[hybrid DFT (HSE06)] c-BAs, H-Si pair (H_i–Si_As), lowest-energy configuration for each charge state (remark: the pair may not be bound; not checked against measurements): formation energy change ΔE_form at the VBM for defect charge -2 and a +1.5% hydrostatic change in cell volume = -66 meV